Mo5Ir4Rh [P4/mmm]; HSE06; density of states within about 0.2 eV of the Fermi level: 0.378 states/eV per atom
Sr3In3SnGe2H3 [R3]; r2SCAN; energy of formation: -0.50 eV per atom
monoclinic La2AgSi2 [C2/m], (010) surface, 6.6-Å-thick slab; r2SCAN; work function: 3.32 eV
rhombohedral CoNi2Sn4 [R-3m], iron incorporated on the nickel sublattice, 1/8 substitution; SOGGA (remark: doubtful); net spin moment of the cell: 1.656 μB
orthorhombic RuSbP [Pmn2_1], (110) surface, 10.6-Å-thick slab; HSEsol; work function: 4.74 eV
monoclinic Sr2Pd2Ga [C2/c], (100) surface, 9.8-Å-thick slab; MACE-MPA-0 (machine-learned potential); surface energy: 0.54 J/m²
Mg2Cd3ZnS6 [P3m1], In substituting for Cd (site 1 of 3), 1 in 12; HSE06 (remark: doubtful: it includes the strain energy of another functional's geometry); substitution energy: 1.44 eV
cubic BaCuAs [P2_13], (001) surface, 16.5-Å-thick slab; HSEsol; electron affinity: 1.93 eV
tetragonal Mg4In3Ga [P4/mmm], (110) surface, 11.3-Å-thick slab; r2SCAN; work function: 4.00 eV
rhombohedral Y8As4PSe3 [R-3m], neutral phosphorus antisite on the arsenic site (site 1 of 2), 32-atom supercell; r2SCAN; mean outward shift of the defect site's first shell of neighbours: -0.039 Å; largest shift of a host atom: 0.039 Å
monoclinic Ag2InGaSe2Te2 [C2], (100) surface, 15.6-Å-thick slab; HSEsol; ionization potential: 5.84 eV
Sc5ZrRh6 [C2/m]; r2SCAN; lattice constant a: 4.576 Å; lattice constant b: 13.72 Å; lattice constant c: 6.417 Å
trigonal Sr3NbAl2O9 [P-3m1]; LDA; density of states within about 0.4 eV of the Fermi level: 0.342 states/eV per atom
rhombohedral hexalithium uranate (Li6UO6) [R-3m], (10-11) surface, 5.2-Å-thick slab; r2SCAN; surface energy: 0.53 J/m²
ScRh2PtB [P4/mmm], neutral Pt-on-Rh antisite, 30-atom cell; r2SCAN; density of states within about 0.4 eV of the Fermi level: 0.340 states/eV per atom
orthorhombic BaSr2Pd [Cmcm], hafnium incorporated on the strontium sublattice, 1/12 substitution; LDA (remark: doubtful: it includes the strain energy of another functional's geometry); substitution energy: 1.65 eV